With the mean of r²SCAN and BEEF-vdW, we obtain for O on W(110) exposed to 300 L O2 at 600 K a differential O adsorption energy at the final coverage of -3.38 eV and an average E_ads of O of -3.85 eV.

Calculations on oxygen on a monolayer of Pt on Ir(111), after 3 L of O2 at 400 K with the mean of r²SCAN and BEEF-vdW yield a differential O adsorption energy at the final coverage of -0.636 eV and an average E_ads of O of -0.567 eV.

With PET-MAD (a learned potential), we obtain for oxygen on Ru(0001), after 1000 L of O2 at 400 K a differential O adsorption energy at the final coverage of -2.10 eV and an average E_ads of O of -3.10 eV.

With the mean of r²SCAN and BEEF-vdW, we obtain for oxygen on a monolayer of Ru on Pt(111), after 25 L of O2 at 450 K a differential O adsorption energy at the final coverage of -2.27 eV and an average E_ads of O of -2.71 eV.

With PET-MAD (a learned potential), we obtain for O on Pt(111) exposed to 100 L O2 at 300 K a differential O adsorption energy at the final coverage of -0.794 eV and an average E_ads of O of -1.52 eV.